Q: What does MGGAC give for PbMgSn2SeS3 (Cm) (on the lattice of PbCdSn2SeS3)?
A: The harmonic average of the effective mass of holes over crystal directions is 0.216 m0.

Task: estimate the N12 result for MoLi2Cu2O4 (C2/m) (remark: doubtful: it includes the strain energy of another functional's geometry).
Answer: formation enthalpy -1.2 eV per atom

Task: estimate the BEEF-vdW result for VTiHfSe6 (Cm).
Answer: formation enthalpy -1.0 eV per atom

Task: estimate the r²SCAN result for Sr3BaO3 (Ima2) (remark: doubtful).
Answer: harmonic average of the effective mass of holes over crystal directions 1.174 m0

Task: estimate the PET-OMat-S (machine-learned potential) result for AgIr (Pm-3m).
Answer: formation enthalpy 0.8 eV per atom

Task: estimate the LDA result for SnZnAg2S2Te2 (P1).
Answer: calculated band gap 0.0 eV

Q: What does LDA give for Hg3Cd3Se5Te (P3m1)?
A: The formation enthalpy is -0.3 eV per atom.

Task: estimate the r2SCAN+SOC result for Li2HgBr4 (Fmm2).
Answer: volume 29 Å³ per atom

Q: What does vdW-DF3-opt1 give for Ge2H12B2N2 (P21/c) (remark: doubtful: it includes the strain energy of another functional's geometry)?
A: The formation enthalpy is -0.2 eV per atom.

Task: estimate the HSE result for RhIrFe4Si2 (P-4m2).
Answer: volume 12 Å³ per atom

Q: What does r²SCAN give for GaCoOsZr (F-43m)?
A: The volume is 15 Å³ per atom.

Q: What does r2SCAN+rVV10 give for NiSi (Pmmn) (shear strain of +3.38% between the [001] and [010] directions)?
A: The DOS within ~0.2 eV of EF is 0.257 states/eV per atom, the average Fermi velocity is 6.126 10⁵ m/s, the E_strained − E_unstrained is 5.632 meV atom⁻¹ and the shear stress is 4.741 GPa.

Q: What does r²SCAN give for TiCaF5 (C2/m) (at the lattice parameters of CaCrF5)?
A: The total magnetic moment per atom is 0.0 μB per atom.

Task: estimate the r²SCAN result for Si3C4 (C2/m).
Answer: calculated band gap 1.0 eV

Task: estimate the PET-OMAD-S (machine-learned potential) result for Sr2AgBi (Fm-3m) (remark: without LO-TO splitting).
Answer: highest Γ-point phonon frequency 114 cm⁻¹

Task: estimate the GGA-PBEsol result for W5Zr4Ta (P4/mmm).
Answer: C33 246.9 GPa, C44 48.01 GPa, Poisson's ratio (Voigt–Reuss–Hill average) 0.386, isotropic aggregate VP 4.277 km/s, polycrystalline transverse sound velocity 1.842 km/s and elastic Debye temperature θD 237.1 K

Q: What does GFN1-xTB (tight binding) give for NbZrSe4 (P2/m) (uniaxial [001] strain of +3%, laterally clamped) (remark: doubtful: it relaxed to a cell whose proportions differ from the given one's by over 8%)?
A: The DOS within ~0.2 eV of EF is 1.292 states/eV per atom, the E_strained − E_unstrained is 4.501 meV atom⁻¹ and the longitudinal stress in uniaxial tension (+) or compression (−) is 2.110 GPa.

Q: What does HSE06+BSE give for Yb6O6SeS2 (P-31m)?
A: The 589 nm refractive index with excitonic contributions included is 2.276.

Task: estimate the sX-LDA result for h-BN-type ZnO (P63/mmc).
Answer: calculated band gap 2.8 eV
Experimentally, ZnO (P63mc) has a band gap of 3.3 eV (298 K).

Q: What does HSE06+D3 give for AlGaTe2 (Cm) (+3% biaxial strain in the (001) plane, other dimensions held)?
A: The calculated band gap is 1.2 eV.

Task: estimate the CAM-B3LYP result for CdAg2SiSTe3 (Cm) (Cm ordering, 50% unlike pairs).
Answer: calculated band gap 4.0 eV

Q: What does r²SCAN give for Au5W (P-62m)?
A: The density ρ is 18.93 g/cc, the ⟨dNN⟩ is 2.808 angstrom, the a is 4.968 angstrom, the cell length c is 4.795 angstrom and the ⟨dNN⟩ (Au site, 12-fold coordination) is 2.896 angstrom.

Task: estimate the HSE06+D3(BJ) result for ReMo2S4Se2 (P3m1).
Answer: calculated band gap 0.0 eV

Q: What does r2SCAN+D3(BJ) give for PF3 (Ama2)?
A: The absorption edge at α = 10 μm⁻¹ is 6.436 eV, the reflectance R at λ = 589 nm is 3.593 %, the refractive index at 589 nm is 1.468, the k at 589 nm is 0.000, the refractive index at 193 nm is 2.188 and the k at 193 nm is 0.121.